Computed values

compound & space group & system & method & tensile surface stress averaged over directions [N/m] \\
\hline
Sr5Ta5O17 & Pnnm & (100) surface, ending in half a plane of O over Sr5Ta5O5 & r2SCAN & 3.4 \\
tetragonal Zr2PdSb3(001) slab & P-4m2, tetragonal & Sb-terminated, with Zr beneath & r2SCAN & 0.6 \\
Heusler Co2MnGa & Fm-3m & (111) surface, ending in half a plane of Mn over Co & r2SCAN & -0.2 \\
CsBrF6 & R-3 & (11-20) surface, ending in F over F and F & r2SCAN & 0.1 \\
minium (Pb3O4) & - & (110) face, Pb-terminated, with O beneath & r2SCAN & 0.1 \\
monoclinic Ag(NH3)Br(010) slab & P2_1/m, monoclinic & H-terminated, with AgNHBr beneath & r2SCAN+rVV10 & 0.2 \\
tetragonal KO3(110) slab & I4/mcm, tetragonal & terminated by half a layer of K, with O beneath & r2SCAN & -0.3 \\
orthorhombic Bi2Al4O9(021) slab & Pbam, orthorhombic & O-terminated, with AlO beneath & r2SCAN & 0.0 \\
YCuAl & P-62m & (10-10) surface, ending in Y over Cu & r2SCAN & 1.0 \\
orthorhombic ZrCoSi(001) slab & Pnma, orthorhombic & Zr-terminated, with Si beneath & r2SCAN & 0.5 \\
Ca2MnGaO5 & Ima2 & (110) surface, ending in half a plane of Mn over CaO & r2SCAN & 0.6 \\
monoclinic BaBi2B4O10(10-2) slab & P2_1/c, monoclinic & O-terminated, with B beneath & r2SCAN & 0.1 \\
cubic Pd3In7(110) slab & Im-3m, cubic & terminated by half a layer of In, with Pd beneath & r2SCAN & 0.1 \\
hexagonal Zr2NiAs2(0001) slab & P6_3/mmc, hexagonal & terminated by half a layer of As, with Zr beneath & r2SCAN & 0.6 \\
tetragonal Ti5CuSb2(101) slab & I4/mcm, tetragonal & Ti-terminated, with Sb beneath & r2SCAN & 1.1 \\
tetragonal Y5AgTe4(001) slab & I4/m, tetragonal & Y5AgTe4-terminated, with Y5AgTe4 beneath & r2SCAN+rVV10 & 1.2 \\
tetragonal CeCd(211) slab & P4/mmm, tetragonal & CeCd-terminated, with CeCd beneath & r2SCAN & 0.8 \\
monoclinic KHgSbS3(111) slab & C2/c, monoclinic & S-terminated, with Hg beneath & r2SCAN+rVV10 & 0.3 \\
D019 Mg3Sn(10-10) slab & - & MgSn-terminated, with 2 Mg beneath & r2SCAN & 1.2 \\
type-I clathrate Ba4Cu3Ge20(110) slab & - & terminated by half a layer of BaCu, with Ge beneath & r2SCAN & -0.2 \\
SrMg5P4 & P-3m1 & (0001) surface, ending in half a plane of Mg over P & r2SCAN & -1.8 \\
trigonal YbMg2Sb2(0001) slab & P-3m1, trigonal & Mg-terminated, with Sb beneath & r2SCAN+rVV10 & 0.2 \\
monoclinic FeNi3(20-1) slab & C2/m, monoclinic & terminated by half a layer of Fe, with Ni beneath & r2SCAN & 1.9 \\
orthorhombic NaCdSb(100) slab & Pnma, orthorhombic & Na-terminated, with Cd beneath & r2SCAN+rVV10 & 0.4 \\
tetragonal Cs3YF6(110) slab & I4/mmm, tetragonal & terminated by half a layer of Cs, with 2 F beneath & r2SCAN & -0.2 \\
NdCoGe3 & I4mm & (100) surface, ending in NdCoGe3 over NdCoGe3 & r2SCAN & 2.4 \\
monoclinic Co(BF4)F(110) slab & C2/c, monoclinic & F-terminated, with BF beneath & r2SCAN+U & 0.2 \\
tetragonal PrAsSe(100) slab & P4/nmm, tetragonal & terminated by half a layer of PrAsSe, with PrAsSe beneath & r2SCAN & 0.7 \\
tetragonal MgZrNi2Bi2(101) slab & I-42d, tetragonal & terminated by half a layer of Ni, with MgBi beneath & r2SCAN & 1.0 \\
C15 HfCo2(100) slab & Fd-3m, cubic & terminated by half a layer of Hf, with 2 Co beneath & r2SCAN & 1.3 \\
AuCu3-type LaPd3(100) slab & - & terminated by half a layer of Pd, with LaPd beneath & r2SCAN & 0.2 \\
cubic Mg2RhPt(111) slab & Fm-3m, cubic & terminated by half a layer of Rh, with Mg beneath & r2SCAN & 1.2 \\